{"formula": "α-cristobalite SiO2(101) with 4.9 single silanols per nm²", "case": "C atom (in a molecule with no bond to the surface; bonded to H and 2 N) of intact adsorbed imidazole, coverage 0.61 per nm²", "xc": "r2SCAN+rVV10", "interatomic distance between bonded C and H atoms [Å]": 1.08, "minimum C–N bond length [Å]": 1.32, "longest C–N bond length [Å]": 1.35, "z coordinate relative to the highest non-hydrogen atom of the slab without adsorbate [Å]": 1.3}